Simulation summary

DFT (PBEsol) gives sodium antimony disulfide in No. 160 an elastic constant C13 of 22.92 GPa, an elastic constant C33 of 81.42 GPa, an elastic constant C44 of 12.57 GPa, a polycrystalline Poisson's ratio ν (Hill average) of 0.302, a vL (polycrystal) of 4.399 km s⁻¹ and a vt (polycrystal) of 2.345 km s⁻¹. r2SCAN meta-GGA gives KIn2Cu3P2 in No. 166 (fixed KNa2Cu3P2 cell) an average nearest-neighbour interatomic distance of 2.619 Å and an average of the 14 shortest interatomic distances from the In site of 3.154 Å. SCAN0 gives Li2MgSnSe4 in No. 10 a calculated electronic band gap of 1.5 eV. When Li2MgSnSe4 (orthorhombic) is measured, the band gap is 2.62 eV. DFT (PBEsol) gives Ba2LaTaO6 in No. 12 (remark: without LO-TO splitting) a maximum zone-center phonon frequency (no LO-TO splitting) of 771 cm-1. r2SCAN meta-GGA gives zinc metasilicate in No. 72 a calculated minimum vertical band gap of 4.184 eV. vdW-DF-C09 gives Ca3SeC3 in No. 65 (remark: without LO-TO splitting) a maximum zone-center phonon frequency (no LO-TO splitting) of 1675 cm-1. DFT (PBEsol) predicts that HgMg3SeTe3 in P3m1 has a calculated electronic band gap of 0.6 eV. DFT (PBEsol) predicts that InGaPSb in No. 156 (remark: without LO-TO splitting) has a maximum zone-center phonon frequency (no LO-TO splitting) of 328 cm-1. SevenNet-0 (machine-learned potential) predicts that Ge7C in No. 8 (remark: doubtful: it relaxed to a cell whose proportions differ from the given one's by over 8%) has a lowest optical phonon frequency at Γ (imaginary shown as negative) of 48.27 cm-1. r2SCAN+SOC gives Ga3AlN3As in No. 156 an enthalpy of formation of -0.4 eV per atom. PET-MAD-S 1.6 (machine-learned potential) predicts that Na2Li4PSb in No. 25 has a lowest optical phonon frequency at Γ (imaginary shown as negative) of 90.24 cm-1. HSE06 hybrid DFT predicts that chalcopyrite cadmium germanium phosphide (-3% biaxial strain parallel to (110), zero out-of-plane strain) has a lowest optical phonon frequency at Γ (imaginary shown as negative) of 59.68 cm-1. HSE06+BSE predicts that RbHgScF6 in No. 149 has an electron–hole binding energy of the lowest direct excitonic state of 2.224 eV, an E_opt (first bright exciton) of 3.190 eV and a n at 589 nm including e–h interaction of 1.580. r2SCAN meta-GGA gives TiAu3 in No. 166 a density of electronic states g(E) within roughly 0.4 eV on either side of the Fermi level of 0.928 states/eV per atom, a near-EF spin polarization of 47.08 % and a maximum site-projected spin moment of 1.462 Bohr magnetons. WC predicts that indium arsenate in No. 88 has an electron effective mass m* of 0.17 m_e. r2SCAN meta-GGA predicts that YPb2SbO6 in C2/m (+1.5% shear strain between [001] and [010]) (remark: without LO-TO splitting) has a maximum zone-center phonon frequency (no LO-TO splitting) of 737 cm-1. DFT-LDA gives Sn3TeSe5 in R3 (+1.5% biaxial strain in the (0001) plane) an atomic volume of 26 Å³/atom. PET-MAD-S 1.6 (machine-learned potential) predicts that ordered Cd0.5Hg0.5Se in No. 115 has a CdSe–HgSe mixing energy (F-43m endmembers as reference) of 1.439 meV atom⁻¹. PET-MAD-S 1.6 (machine-learned potential) predicts that B2AsP in No. 26 has a BP–BAs mixing energy (P63mc endmembers as reference) of 15.35 meV atom⁻¹. BEEF-vdW gives LaNiAl2 in Cmcm a density of electronic states g(E) within roughly 0.2 eV on either side of the Fermi level of 0.617 states/eV per atom. r2SCAN meta-GGA gives Ba2Br5 in Ibam (-2.25% biaxial strain in the (001) plane) a density of electronic states g(E) within roughly 0.4 eV on either side of the Fermi level of 0.247 states/eV per atom, a strain energy of 6.284 meV atom⁻¹ and a ⟨σ∥⟩ (tension positive) of -1.410 GPa. MACE-MPA-0 (machine-learned potential) predicts that Fe4Al3Ge in No. 229 has a vt (polycrystal) of 3.822 km s⁻¹ and an elastic-constant Debye temperature TD of 558.1 K. r2SCAN meta-GGA gives CaBiSe3 in No. 12 an atomic volume of 31 Å³/atom. TPSS gives YZnIn2 in No. 123 a density of electronic states g(E) within roughly 0.2 eV on either side of the Fermi level of 0.313 states/eV per atom and an average electron speed at the Fermi level of 8.604 10⁵ m/s. r2SCAN meta-GGA gives MoIr5 in Cmmm (at 16 GPa) a lowest optical phonon frequency at Γ (imaginary shown as negative) of 117.5 cm-1. r2SCAN meta-GGA predicts that hexagonal indium nitride (uniaxial [1-100] strain of +1.5%) has a strain energy of 1.645 meV atom⁻¹ and a uniaxial stress (tension positive) of 2.400 GPa. r2SCAN+SOC predicts that Ti2Nb in No. 63 has a density of electronic states g(E) within roughly 0.2 eV on either side of the Fermi level of 1.214 states/eV per atom. PBEsol+D3(BJ) predicts that CuNCO in No. 11 (remark: doubtful) has a hole effective mass (harmonic mean over directions) of 1.590 m_e. DFT (PBEsol) gives MgCdSnS3 in P3m1 (remark: without LO-TO splitting) a maximum zone-center phonon frequency (no LO-TO splitting) of 289 cm-1. r2SCAN+rVV10 predicts that Co3RhAs4 in Pm has an enthalpy of formation of -0.3 eV per atom. DFT (PBEsol) gives ordered CaAs0.25P2.75 in No. 1 a lowest optical phonon frequency at Γ (imaginary shown as negative) of 54.49 cm-1. vdW-DF2 gives Zn3In3As2PTe3 in No. 8 a ZnInAsTe–ZnInPTe mixing energy (R3m endmembers as reference) of 0.144 meV atom⁻¹.